Zn5S2Se3 (Imm2); r2SCAN; lowest optical phonon frequency at Γ (imaginary shown as negative): 56.44 cm^-1; average κ_L at 300 K: 15.99 W m⁻¹ K⁻¹; isotopically pure lattice thermal conductivity κ_pure at 300 K, averaged over x, y and z: 16.71 W m⁻¹ K⁻¹
ilmenite-type ZnSiO3 (R-3); PBEsol; lowest optical phonon frequency at Γ (imaginary shown as negative): 141.2 cm^-1
potassium beryllium phosphide KBeP (No. 187); vdW-DF2; lowest optical phonon frequency at Γ (imaginary shown as negative): 124.0 cm^-1
tantalum germanide TaGe (No. 109), fixed TaP cell; SevenNet-l3i5 (machine-learned potential); lowest optical phonon frequency at Γ (imaginary shown as negative): 110.4 cm^-1
Ta2Co (I4/mcm); PET-OMat-S (machine-learned potential); lowest optical phonon frequency at Γ (imaginary shown as negative): 96.20 cm^-1
La6TeS12 (No. 148); PBEsol; lowest optical phonon frequency at Γ (imaginary shown as negative): 59.92 cm^-1
francium potassium fluoride FrK2F3 (No. 164), +1.2% axial strain in the [0001] direction; PBEsol; lowest optical phonon frequency at Γ (imaginary shown as negative): 49.40 cm^-1; mean high-frequency relative permittivity: 2.299; isotropically averaged refractive index n(λ → ∞): 1.516; n_e − n_o: -0.036
lanthanum scandium sulfide La3ScS6 (No. 156); PET-OMAD-S+D3(BJ) (machine-learned potential); lowest optical phonon frequency at Γ (imaginary shown as negative): 49.64 cm^-1
CdZnSi2SbP3 (No. 1), pressurized to 2 GPa; HSE06; lowest optical phonon frequency at Γ (imaginary shown as negative): 69.55 cm^-1
zinc tin selenide Zn2SnSe4 (No. 82), pressurized to 1.5 GPa; PBEsol; lowest optical phonon frequency at Γ (imaginary shown as negative): 67.04 cm^-1
Y-Pd-Pt-Bi compound Y4Pd3PtBi4 (No. 215); r2SCAN; lowest optical phonon frequency at Γ (imaginary shown as negative): 76.08 cm^-1
NaZrAsO5 (No. 15); SevenNet-0 (machine-learned potential); lowest optical phonon frequency at Γ (imaginary shown as negative): 47.59 cm^-1